Relaxed structures from a DFT study of the gas-phase oxygen transfer RhH(PF3)3 + N2O → RhH(O)(PF3)3 + N2

They can include metastable forms and fragments. Learned potentials proposed many of the starting structures.

A free molecule (9 F, 1 H, 1 O, 3 P and 1 Rh atoms, triplet), relaxed in ωB97X-D3(BJ):
15
pbc="F F F"
Rh -0.411 -0.002 -0.217
F 0.994 -2.948 0.017
P -0.235 -2.117 0.493
F -1.36 -3.147 0.182
F -0.091 -2.369 2.025
F 0.201 2.769 1.42
P -0.751 1.536 1.373
F -2.115 2.281 1.463
F -0.614 1.097 2.862
F 1.846 1.867 -1.684
P 0.984 0.581 -1.867
F 2.133 -0.403 -2.24
F 0.431 0.86 -3.295
H 1.021 0.014 0.545
O -2.034 -0.019 -1.078
